Simulation summary

Calculations on Au1 Br1 Cs2 (space group R3m) with GGA-PBEsol (remark: doubtful) yield a harmonic mean of the directional hole effective masses of 5.918 m0.
With r2SCAN+rVV10, we obtain for MgSn3O4 (space group Amm2) a harmonic mean of the directional hole effective masses of 0.768 m0.